* BaSc2ZrS4 (C2/m), +1.5% biaxial strain in the (001) plane: GGA-PBE longest Zr bond length in the first coordination shell 2.725 Å, relative change in the (001) interplanar spacing -1.444 %
* HfZrTiN3 (Imm2), -1.5% biaxial strain in the (001) plane: GGA-PBEsol longest Zr bond length in the first coordination shell 2.287 Å, relative change in the (001) interplanar spacing 1.124 %
* LuYZrTa (Pmm2): r²SCAN longest Zr bond length in the first coordination shell 3.581 Å
* ZrSi2O6 (C222): GGA-PBEsol longest Zr bond length in the first coordination shell 1.948 Å
* ferroelectric orthorhombic ZrO2, -3.6% biaxial strain in the (100) plane: GGA-PBE longest Zr bond length in the first coordination shell 2.238 Å, relative change in the (100) interplanar spacing 2.381 %
* HfZrS2Se2 (Pm), +2.4% uniaxial strain along [010]: PBE+D3(BJ) longest Zr bond length in the first coordination shell 2.705 Å, strain averaged over the two transverse directions -0.451 %
* ZrWSn2Se4S4 (C2/m), +0.75% biaxial strain in the (100) plane: r²SCAN longest Zr bond length in the first coordination shell 2.700 Å, relative change in the (100) interplanar spacing -0.604 %
* SrZrGaSb (Amm2), +1% uniaxial strain along [100]: GGA-PBE longest Zr bond length in the first coordination shell 2.980 Å, strain averaged over the two transverse directions -0.720 %
* BaSrZr2O6 (Amm2), -0.5% biaxial strain in the (001) plane: DFT-LDA longest Zr bond length in the first coordination shell 2.096 Å, relative change in the (001) interplanar spacing 0.422 %
* ZrW2MoN4 (P2/m), -1% biaxial strain in the (001) plane: GGA-PBEsol longest Zr bond length in the first coordination shell 2.243 Å, relative change in the (001) interplanar spacing 0.498 %
* HfZr3N4 (C2/m), -1% uniaxial strain along [100]: r²SCAN longest Zr bond length in the first coordination shell 2.316 Å, strain averaged over the two transverse directions 0.291 %
* ZrTiH4 (C2/m), -2% biaxial strain in the (001) plane: GGA-PBE longest Zr bond length in the first coordination shell 2.111 Å, relative change in the (001) interplanar spacing 3.289 %
* CuZr (Cm), -0.75% biaxial strain in the (001) plane: GGA-PBE longest Zr bond length in the first coordination shell 3.282 Å, relative change in the (001) interplanar spacing 1.136 %
* HfZrO4 (Pc), -0.8% biaxial strain in the (001) plane: GGA-PBEsol longest Zr bond length in the first coordination shell 2.233 Å, relative change in the (001) interplanar spacing 0.571 %
* ZrTi6N7 (C2/m), +0.75% biaxial strain in the (001) plane: GGA-PBEsol longest Zr bond length in the first coordination shell 2.211 Å, relative change in the (001) interplanar spacing -0.413 %
* ZrTi2PtSi4 (Pm), -1.5% uniaxial strain along [010]: GGA-PBE longest Zr bond length in the first coordination shell 2.723 Å, strain averaged over the two transverse directions 0.686 %
* HfZr5N6 (Cm), -1.6% biaxial strain in the (001) plane: GGA-PBEsol longest Zr bond length in the first coordination shell 2.324 Å, relative change in the (001) interplanar spacing 1.152 %
* GeZrO4 (P21/m), +1% uniaxial strain along [010]: GGA-PBE longest Zr bond length in the first coordination shell 2.218 Å, strain averaged over the two transverse directions -0.055 %
* Zr2HfTaGe4 (Pmmm), +1% biaxial strain in the (010) plane: GGA-PBE longest Zr bond length in the first coordination shell 2.773 Å, relative change in the (010) interplanar spacing -0.815 %
* ZrWS4 (P2/m), at 1.5 GPa: rev-vdW-DF2 longest Zr bond length in the first coordination shell 2.539 Å, volumetric strain -3.193 %
* Nb3ZrCN3 (Pm), -2.4% biaxial strain in the (001) plane: GGA-PBEsol longest Zr bond length in the first coordination shell 2.254 Å, relative change in the (001) interplanar spacing 1.302 %
* ZrTi3O8 (Pm), -2% uniaxial strain along [100]: GGA-PBEsol longest Zr bond length in the first coordination shell 2.141 Å, strain averaged over the two transverse directions 0.227 %
* ZrSnSi2O8 (Immm), -3% biaxial strain in the (001) plane: GGA-PBEsol longest Zr bond length in the first coordination shell 2.099 Å, relative change in the (001) interplanar spacing 0.616 %
* ZrTiO4 (Pmn21), +1% uniaxial strain along [100]: GGA-PBE longest Zr bond length in the first coordination shell 2.112 Å, strain averaged over the two transverse directions -0.340 %
* HfZr2TiO8 (Cmmm), -3% biaxial strain in the (001) plane: GGA-PBE longest Zr bond length in the first coordination shell 2.096 Å, relative change in the (001) interplanar spacing 2.127 %
* ZrTiSi4 (Amm2), at 12 GPa: GGA-PBEsol longest Zr bond length in the first coordination shell 2.908 Å, volumetric strain -7.326 %
* SiZr2GeO8 (Pmm2): PBE+D3(BJ) longest Zr bond length in the first coordination shell 2.018 Å
* Zr4Cr3N7 (C2/m), -2% uniaxial strain along [100]: GGA-PBEsol longest Zr bond length in the first coordination shell 2.284 Å, strain averaged over the two transverse directions 0.470 %
* Hf2ZrTiN4 (Cm), -0.8% biaxial strain in the (001) plane: GGA-PBE longest Zr bond length in the first coordination shell 2.334 Å, relative change in the (001) interplanar spacing 0.548 %
* HfZrGe2Se8 (C222), at 1 GPa: GGA-PBEsol longest Zr bond length in the first coordination shell 2.630 Å, volumetric strain -1.877 %
* HfZr2TaSi4 (Pmmm), at 4.5 GPa: GGA-PBEsol longest Zr bond length in the first coordination shell 3.009 Å, volumetric strain -3.202 %
* Zr3Ti2N5 (C2/m), -1.5% biaxial strain in the (100) plane: GGA-PBE longest Zr bond length in the first coordination shell 2.305 Å, relative change in the (100) interplanar spacing 0.907 %